First-principles data

Task: estimate the HSE06 ΔSCF on r2SCAN+rVV10 geometries result for a surface O atom (bonded to Hf, and to Ga of the adsorbate; accepting an H bond from O; level with the adsorbate-free surface's top heavy atom) beside the adsorbed product of the step O-H* + Ga(NMe2)3 → O-Ga(NMe2)2* + HNMe2 on hydroxylated monoclinic HfO2(-111), with 2.3 terminal OH and 2.3 bridging OH per nm² (coverage 0.76 per nm²) (remark: its lab check passed, but had no case like this; the product may have lower forms).
Answer: core-level O 1s binding energy (from the vacuum level of the adsorbate-free surface, calibrated to one measured line) 534.68 eV and core-level O 1s binding-energy shift (relative to the substrate's own line) -0.52 eV

Task: estimate the r2SCAN ΔSCF on r2SCAN+rVV10 geometries result for a surface O atom (bonded to Si, and to Cu of the adsorbate; 0.4 Å below the adsorbate-free surface's top heavy atom) beside the adsorbed product of the step O-H* + Cu(dmap)2 → O-Cu(dmap)* + Hdmap (dmap = 1-dimethylamino-2-propoxo) on α-cristobalite SiO2(101) with 4.9 single silanols per nm² (coverage 0.61 per nm²) (remark: its lab check passed, but had no case like this; the product may have lower forms).
Answer: core-level O 1s binding energy (from the vacuum level of the adsorbate-free surface, calibrated to one measured line) 536.24 eV, core-level O 1s binding-energy shift (relative to the substrate's own line) -1.74 eV, initial-state part of the O 1s shift (relative to the substrate's own line) -1.02 eV and final-state (screening) part of the O 1s shift (relative to the substrate's own line) -0.72 eV